Calculated properties

Sr₃Pd₂Ge₄ (C2/m) by r²SCAN -> volume 24.6 Å³ per atom
Na₂ZnTi₃O₈ (R3m) by r²SCAN -> mean Bader basin volume (Na) 8.7 Å³, mean Bader basin volume (Zn) 12.6 Å³, mean Bader basin volume (Ti) 6.9 Å³, mean Bader basin volume (O) 15.2 Å³
Ag₄Sn (I4/m) by r²SCAN -> unscreened plasma energy of free electrons 6.71 eV, least unscreened plasma energy over polarisations 6.58 eV, plasmonic quality −ε1/ε2 at 633 nm 0.99, sunlight absorbed by an opaque piece 25 %, daylight through a 10 nm film 26 %, mean interband ε2 from 800 to 2500 nm 33
LaMg₅Pd₂ (Immm) by r²SCAN -> electrons per atom (filled shells, La 5d) 2.4, band centre from the Fermi level (filled shells, La 5d) -1.80 eV, electrons per atom (filled shells, La 4f) 0.2, band centre from the Fermi level (filled shells, La 4f) -1.59 eV, electrons per atom (filled shells, Pd 4d) 9.6, band centre from the Fermi level (filled shells, Pd 4d) -3.36 eV